{"formula": "In2B", "sg": "Cmcm", "xc": "DFT (r2SCAN)", "energy of formation [eV/atom]": 0.24}
{"formula": "AuInMoS4", "sg": "P2_1, #4", "xc": "r²SCAN+rVV10", "energy of formation [eV/atom]": -0.65}
{"formula": "Ti3VFe4Sb4", "sg": "P-43m, #215", "xc": "DFT (r2SCAN)", "energy of formation [eV/atom]": -0.30}
{"formula": "SrCr2O4", "sg": "Pnma, #62", "xc": "r²SCAN+U", "energy of formation [eV/atom]": -2.62}